## KScTi2O6 (C2/c), (001) surface, 5.9 Å film
PBEsol results
E_surf: 0.5 J/m^2

## monoclinic intermetallic Ti₄W (P2₁/m), (010) face, 6.9-Å-thick slab
PBEsol results
E_surf: 2.2 J/m^2

## hexagonal ZrCoC (zirconium cobalt carbide) (P6̄2m), (101̄0) face, 5.1-Å-thick slab
r²SCAN results
E_surf: 2.4 J/m^2

## trigonal TaWN₂ (tantalum tungsten nitride) (P3m1), (112̄0) face, 7.5-Å-thick slab
HSE03 results
remark: doubtful: it includes the strain energy of another functional's geometry
E_surf: 1.2 J/m^2

## AgIn2PSe2 (I-4m2), (100) surface, 8.4 Å film
MS1 results
remark: doubtful: it includes the strain energy of another functional's geometry
E_surf: 0.4 J/m^2

## tetragonal intermetallic Mg₄Ag₅Sn (P4/mmm), (110) face, 4.8-Å-thick slab
HSE06 results
remark: doubtful: it includes the strain energy of another functional's geometry
E_surf: 0.7 J/m^2

## monoclinic intermetallic NiCu₂Al₂ (Cm), (010) face, 3.5-Å-thick slab
r2SCAN+rVV10 results
E_surf: 2.0 J/m^2

## Hf6MoAl (I4/mmm), (100) surface, 4.5 Å film
PBEsol results
E_surf: 1.8 J/m^2

## trigonal intermetallic CoCuSnBi (P3m1), (112̄0) face, 6.1-Å-thick slab
LDA results
remark: doubtful: it includes the strain energy of another functional's geometry
E_surf: 1.4 J/m^2

## monoclinic Sc₃PTe (P2₁/m), (010) face, 5.8-Å-thick slab
PBEsol results
E_surf: 1.4 J/m^2

## Nb5In2 (C2/m), (001) surface, 14.7 Å film
WC results
remark: doubtful: it includes the strain energy of another functional's geometry
E_surf: 2.2 J/m^2

## tetragonal CoPdSi (cobalt palladium silicide) (P4/nmm), (100) face, 3.5-Å-thick slab
r2SCAN+rVV10 results
remark: doubtful: it includes the strain energy of another functional's geometry
E_surf: 2.2 J/m^2

## tetragonal intermetallic Ca₅RhPd₄ (P4/mmm), (110) face, 5.0-Å-thick slab
r2SCAN+SOC results
remark: doubtful: it includes the strain energy of another functional's geometry
E_surf: 0.8 J/m^2

## CrB-type yttrium monosilicide, (001) face, 22.8-Å-thick slab
LDA results
remark: doubtful: it includes the strain energy of another functional's geometry
E_surf: 1.5 J/m^2

## orthorhombic intermetallic MgPtPd₄ (Cmmm), (010) face, 17.4-Å-thick slab
r²SCAN results
E_surf: 1.7 J/m^2

## orthorhombic BaLaSi₂ (barium lanthanum silicide) (Cmcm), (100) face, 9.1-Å-thick slab
r2SCAN+rVV10 results
remark: doubtful: it includes the strain energy of another functional's geometry
E_surf: 1.1 J/m^2